Computed values

## C26H30Cl2F2N4O2Pd (P-1)
r²SCAN with spin–orbit coupling results
energy separation of the spin-split valence bands: 0.00 meV
spin-splitting parameter α of the valence band: 0.00 eV Å
conduction-band spin splitting: 0.00 meV
conduction-band spin-splitting coefficient α: 0.00 eV Å